Computed values

PBEsol gives the (010) surface of CoIn2 (Fddd) (9.4 Å film) a density of states within about 0.2 eV of the Fermi level of 0.820 states/eV per atom, a spin polarisation near the Fermi level of -36.34 % and a largest spin moment on one atom of 0.894 μB. r2SCAN gives the (0001) surface plane of RhPd (P3̄m1, #164) (film thickness 8.9 Å) a density of states within about 0.2 eV of the Fermi level of 1.621 states/eV per atom. r²SCAN+SOC predicts that the (1 1 0) surface plane of cubic Rb₃Bi (film thickness 9.5 Å) has a density of states within about 0.2 eV of the Fermi level of 0.586 states/eV per atom. PBEsol predicts that the (0 0 1) surface plane of NiFe (I4₁/amd, #141) (film thickness 12.4 Å) (remark: doubtful) has a density of states within about 0.2 eV of the Fermi level of 1.053 states/eV per atom and a spin polarisation near the Fermi level of -67.88 %.